Cd3PbS3Se (Amm2) was studied in r2SCANh, where its calculated band gap equals 1.7 eV.